First-principles data

Compound  Symmetry  Case  Functional  Remark  Bulk modulus [GPa]
tin nickel sulfide SnNi3S4  No. 215  -  GAM  -  34
hafnium zirconium oxide Hf5ZrO3  No. 146  -  DFT-PBEsol  -  187
LaGaAsBi  No. 20  -  PET-MAD-S 1.6 (machine-learned potential)  -  60
MgSn2Bi2  R-3m  -  DFT-r2SCAN  -  41
radium magnesium bismuth hydride RaMgBiH  No. 156  -  DFT-PBEsol  -  33
vanadium chromium gallium boride VCr2GaB4  No. 47  -  SevenNet-l3i5 (machine-learned potential)  -  216
cesium palladium fluoride Cs2PdF6  No. 225  -  PET-MAD-S 1.6 (machine-learned potential)  -  18
Al4ZrTiO10  Amm2  -  rigid-ion Morse (force field)  -  201
In2SnGeTe4  No. 2  P-1 ordered phase  MACE-MPA-0 (machine-learned potential)  -  39
CoPdNi3 intermetallic  No. 44  -  MACE-MPA-0 (machine-learned potential)  -  197
Co4Pt5Cu intermetallic  No. 123  -  DFT-r2SCAN  -  229
Zr6Mo intermetallic  No. 148  -  PET-OMat-S (machine-learned potential)  -  88
carbon disulphide (CS2)  No. 205  -  rev-vdW-DF2  -  7
TaW2Mo5 intermetallic  No. 123  -  EAM (force field)  -  277
Sr3GeH2  No. 63  -  PET-OMat-S (machine-learned potential)  -  28
Ca3ScPt4  P4/mmm  -  DFT-r2SCAN  -  88
Ta3RhFe2Al3  P-62m  -  DFT-PBEsol  -  207
TiMn2Ga intermetallic  No. 225  -  SevenNet-0 (machine-learned potential)  -  169
lanthanum manganese titanium germanide LaMnTiGe2  No. 119  -  DFT-r2SCAN  doubtful  85
Lu4AuCu2Ga  R-3m  on the lattice of Sc4AuCu2Ga  DFT-r2SCAN  -  141
SrCa2Ga4  Immm  -  SevenNet-0 (machine-learned potential)  -  36
potassium mercury fluoride KHgF3  No. 221  -  vdW-DF3-opt2  -  57
cesium copper selenide CsCuSe  No. 194  -  BEEF-vdW  -  29
AlMo3 intermetallic  No. 225  -  vdW-DF3-opt2  -  222
Mn2PdIn intermetallic  No. 216  -  SevenNet-l3i5 (machine-learned potential)  -  109
Fe5PdPt6 intermetallic  No. 71  -  SevenNet-l3i5 (machine-learned potential)  -  208
NaLi2AcBi2 intermetallic  No. 164  fixed NaLi2AcSb2 cell  DFT-PBEsol  -  45
Ag3Rh3Ni6Al4 intermetallic  No. 8  -  MACE-MPA-0 (machine-learned potential)  -  151
Mg4SnSe2Te3  No. 160  -  PET-OMAD-S (machine-learned potential)  -  52
Rh2CoPb  I4/mmm  -  DFT-r2SCAN  doubtful: it relaxed to a cell whose proportions differ from the given one's by over 8%  175
Fe7Ni  Pmmm  -  PET-OMat-S (machine-learned potential)  -  141
thorium tin telluride ThSnTe3  No. 11  -  MACE-MPA-0 (machine-learned potential)  -  36